Computed values

- C occupying one Si site near the interface between (11-20)-oriented 4H-SiC and its SiO₂ overlayer, 2.0 Å into the amorphous SiO2 from interface 2, at a site bonded to 1 C + 3 O: HSE06 hybrid DFT (remark: one site in one model; one charge is only metastable; includes a wider rearrangement of the stack; not converged with the cell's size; its depth differs with its charge; this method missed its lab check; includes rebonding) E_opt(-2 → -1) above EV of 4H-SiC 1.32 eV, E_rel (q: -2 → -1, after the vertical transition) 1.83 eV, ΔQ between the relaxed geometries of charge states -1 and -2 9.4 amu^½ Å